Computed values

MgNa2SnSe4 in #82 by TASK -> calculated energy gap 3.19 eV
CoPdNi3 in Imm2 by PBEsol+DMFT -> calculated energy gap 0.00 eV
fluorite-type AuIn2, -0.75% uniaxial strain along [111] by r²SCAN+SOC -> calculated energy gap 0.00 eV; vs experimental value: unstrained AuIn2 (Fm-3m): band gap 0 eV (a metal, no gap)
SrBiFeSnO6 in #146, on the lattice of SrBiFeTiO6 by DFT-HSE06 -> calculated energy gap 3.16 eV
InB7P6As2 in #156, +1.6% biaxial strain in the (0001) plane by r²SCAN+D3(BJ) -> calculated energy gap 0.00 eV
Zr8Ir5RhPd2 in #8 by DFT-HSE06 -> calculated energy gap 0.00 eV
Np2Rh2Sn in #127 by DFT-HSE06 -> calculated energy gap 0.00 eV
HfZnPd6 in P4/mmm by HSE03 -> calculated energy gap 0.00 eV